DFT results

At the DFT-HSE06 level, the W-H pair (W_Hf–Hᵢ) in ordered Hf₀.₅Zr₀.₅O₂ in Pc (polar orthorhombic phase, Hf and Zr in alternate (001) planes, charge 0, spin 1/2, about C1 symmetry, nucleus: Zr with 7 O at 2.04 to 2.26 Å, 3.49 Å from the atom with the most spin) (remark: hardly checked against measurements for such a metal; the isotropic part lacks core polarization) shows a ⁹¹Zr dipolar hyperfine term T (A∥ = a_iso + 2T) of 0.40 MHz.
According to PBEsol on HSE06 geometries, the Cl-F pair (Cl_O–Fᵢ) in baddeleyite (zirconia) (charge -1, spin 1/2, on the O site with 3 Zr at a mean 2.09 Å, about C1 symmetry, nucleus: Zr with 7 O at 2.05 to 2.28 Å, 5.63 Å from the atom with the most spin) (remark: hardly checked against measurements for such a metal; the orbital term is left out, and may be large; the isotropic part lacks core polarization) has a ⁹¹Zr dipolar hyperfine term T (A∥ = a_iso + 2T) of 0.34 MHz.